Computed values

Compound & Symmetry & Case & Theory & Remark & Result \\
\hline
acetylacetonate loss Ir(acac)(CO)$_{2}$* → Ir(CO)$_{2}$* + acac* over Ir(211) carrying a preadsorbed Al layer of 4.4 per nm² & - & 1.82 nm² cell, acac: acetylacetonate & RPBE//rev-vdW-DF2 & no saddle, as the path falls straight to the products & energy of the proposed path's top relative to the gas-phase reactant -1.45 eV \\
vacant oxygen site near the boundary between the Al$_{2}$O$_{3}$ overlayer and indium-terminated InP(001) & - & 0.1 Å into the amorphous Al2O3 from interface 1, the upper cation-terminated (001) face of InP against Al2O3 & TASK & one site in one model; includes a wider rearrangement of the stack; a lower structure may be missing; the same calculation in HSE06 missed its lab check & transition level above valence band of InP (+2/0) 0.08 eV \\
amorphous In-Zn oxide (In:Zn = 1:2) & - & Zn atom (neighbours O at 1.92, 1.93 and 1.95 Å; H at 1.68 Å; nearest metal In at 2.99 Å; 1.68 Å from the defect) at an O vacancy holding two H (charge 0; as two H on metals; the missing O was bonded to 2 In and 1 Zn; nearest metals Zn at 1.8 Å, In at 1.9 Å, In at 2.4 Å, In at 3.1 Å and Zn at 3.6 Å) & LAK ΔSCF on r2SCAN geometries & not checked against measurements; a learned potential made the glass & core-level Zn 2p binding-energy shift (relative to its element's mean in the defect-free film) 0.31 eV \\
reaction Sc(CH3NCH2)(N(CH3)2)* → Sc(N(CH3)2)* + CH3NCH2* on Sc/Si-terminated ScSi(010) (axes c < a < b) & - & - & optB88-vdW//rev-vdW-DF2 & this method puts whole depositions too far uphill & reaction energy (each species adsorbed separately) 1.68 eV \\
bare monoclinic ZrO2(-111) & - & surface Zr atom (bonded to 6 O, and to O of the adsorbate; 1.1 Å below the adsorbate-free surface's top heavy atom) beside intact adsorbed N2O, coverage 0.75 per nm² & r2SCAN ΔSCF on r2SCAN+rVV10 geometries & its lab check passed, but had no case like this; less sure for a transition metal in a compound & core-level Zr 3d5/2 binding-energy shift (relative to the substrate's own line) 0.22 eV; initial-state part of the Zr 3d5/2 shift (relative to the substrate's own line) 0.18 eV; final-state (screening) part of the Zr 3d5/2 shift (relative to the substrate's own line) 0.04 eV \\
zinc-blende GaP & F-43m, No. 216 & substitutional Si impurity at the Ga site complexed with the H interstitial, charge +1, spin 1/2, about C3v symmetry, nucleus: Ga with 4 P at 2.34 to 2.35 Å, 2.34 Å from the atom with the most spin, mean of 3 alike & hybrid DFT (HSE06) & this charge is never the stable one & net spin on the atom (in its Voronoi cell) 0.002 electrons; net s spin on the atom (in its PAW sphere) -0.002 electrons; net p spin on the atom (in its PAW sphere) -0.008 electrons; net d spin on the atom (in its PAW sphere) 0.007 electrons \\
rutile SnO2 & P42/mnm & N on O's site next to Zn on Sn's site, charge +2, spin 1/2, about C1 symmetry, nucleus: Sn with 6 O at 2.02 to 2.14 Å, 3.18 Å from the atom with the most spin & PBEsol on HSE06 geometries & - & net spin on the atom (in its Voronoi cell) 0.001 electrons \\
elementary step CO* → C* + O* on a NiSi$_{2}$(111) slab with Si termination and 15.6 Si/nm² precoverage & - & slab cell with a surface area of 1.15 nm² & RPBE//rev-vdW-DF2 & the barrier may be too high, as the path starts above the reactants' lowest state; the surface itself rearranges; it binds differently on the clean surface & energy of the transition state less that on the clean surface, both relative to the gas -0.12 eV \\